monoclinic Hf2Sn2S3Se5 [Cm, No. 8], free-standing 2D crystal, 2L by r2SCAN+D3(BJ) (remark: doubtful) → ionization energy 6.31 eV
B1 NaF, (001) surface, d_slab = 11.3 Å by r2SCAN+D3(BJ) → ionization energy 7.21 eV
monoclinic Pt3S2Se4 [C2/m, No. 12], free-standing 2D crystal, number of layers: 1 by DFT-LDA → ionization energy 6.01 eV
delafossite CuGaO2 [R-3m], (11-20) surface, 7.4 Å film by r2SCAN meta-GGA → ionization energy 4.68 eV
CrTaO4 [Cmmm], (010) surface, 6.6 Å film by DFT (PBEsol) → ionization energy 5.03 eV
monoclinic ordered GeS0.4Te0.6 [Cm, No. 8], (010) surface, d_slab = 8.0 Å by DFT (PBEsol) → ionization energy 4.81 eV
rhombohedral NaTaN2 [R-3m, No. 166], (11-20) surface, d_slab = 4.7 Å by DFT (PBEsol) → ionization energy 3.64 eV
In3Ga2As5 [Cm], (11-20) surface, 4.2 Å film by WC → ionization energy 5.19 eV
wurtzite GaP [P63mc, No. 186], (10-10) surface, d_slab = 13.5 Å by DFT (PBE) → ionization energy 5.24 eV; vs observed: GaP (F-43m): ionisation energy 6.05 eV
trigonal Al4PAs2Sb [P3m1, No. 156], (11-20) surface, d_slab = 8.2 Å by DFT (PBE) → ionization energy 5.18 eV
rhombohedral Cd2Hg2SeTe3 [R3m, No. 160], (11-20) surface, d_slab = 6.9 Å by r2SCAN meta-GGA → ionization energy 5.38 eV
orthorhombic AlH3 [Pnnm, No. 58], (100) surface, d_slab = 8.1 Å by DFT-LDA → ionization energy 5.46 eV
trigonal ordered In0.5Ga0.5Sb [P3m1, No. 156], (11-20) surface, d_slab = 6.7 Å by RPBE → ionization energy 4.79 eV
rhombohedral GeSb2STe3 [R3m, No. 160], free-standing 2D crystal, number of layers: 1 by HSE06 hybrid DFT (remark: doubtful) → ionization energy 5.15 eV
NaCl-type NaI, (110) surface, d_slab = 11.3 Å by r2SCAN meta-GGA → ionization energy 5.80 eV; vs observed: NaI (Fm-3m): ionisation energy 7.26 eV (photoelectric threshold)
Bi3SbTe6, sheet by DFT (PBE) → ionization energy 5.31 eV